First-principles data

formula & symmetry & functional & result \\
\hline
SmMn$_{2}$Si$_{2}$ & I4/mmm & r²SCAN & absorption cross section per particle volume (C$_{abs}$/V) for a small sphere immersed in water, 400 to 700 nm 12 μm²/μm³; absorption cross section per particle volume (C$_{abs}$/V) for a small sphere immersed in water, 700 to 1350 nm 4.7 μm²/μm³ \\
CsDy(C$_{2}$O$_{4}$)(SO$_{4}$)·H$_{2}$O & P2$_{1}$/c & r2SCAN+rVV10 & carbon 2p occupation number per atom 1.9; occupied C 2p band centre relative to the VBM -6.32 eV; sulfur 3p occupation number per atom 1.2; occupied S 3p band centre relative to the VBM -5.91 eV; oxygen 2p occupation number per atom 4.8; occupied O 2p band centre relative to the VBM -3.00 eV \\
V$_{2}$WCr & Immm & r²SCAN & interband part of Im ε(ω) at a photon energy of 0.5 eV 73; interband part of Im ε(ω) at a photon energy of 0.75 eV 40; interband part of Im ε(ω) at a photon energy of 1 eV 32; interband part of Im ε(ω) at a photon energy of 1.25 eV 30; interband part of Im ε(ω) at a photon energy of 1.5 eV 29; interband part of Im ε(ω) at a photon energy of 2 eV 26 \\
CaY$_{12}$Co$_{6}$ & Im$\bar{3}$ & r²SCAN & normalized volume derivative of the magnetic moment, (V/M)(dM/dV) 3.16; bulk modulus of elasticity 40.5 GPa \\